Calculated properties

According to r²SCAN+rVV10, MgBeBr<sub>4</sub> in C2/m has a static dielectric constant of 5.5.
According to r²SCAN+D4, WO<sub>2</sub>(SO<sub>4</sub>) in Pc has a density of 4.45 g/cm³ and an energy above competing phases of 31 meV/atom.
According to r2SCAN, yttrium sulfide in R-3c has a density of 3.58 g/cm³, an energy above competing phases of 20 meV/atom and a cohesive energy of 5.81 eV/atom. When Y2S3 (P21/m) is measured, the cohesive energy is 5.91 eV per atom (heats of formation). When Y2S3 (δ, P21/m) is measured, the density is 3.87 g/cm³.
According to PBE, YInS2 in R-3m has a volume of 26.0 Å³ per atom.
At the r2SCAN level, NaLiS in P6<sub>3</sub>/mmc shows an electronic permittivity of 3.68.
According to HSE06+D3, SnS in Pnma has a magnetic moment of 0.00 μB per atom.
At the phonons alone in r²SCAN, at 300 K level, CaLuPd<sub>2</sub> in Fm-3m shows a mean free path of electrons at 300 K in r2SCAN of 15.6 nm.
According to r2SCAN, Ti<sub>2</sub>SnO<sub>5</sub> in Pmmn has a magnetic moment of 0.00 μB per atom.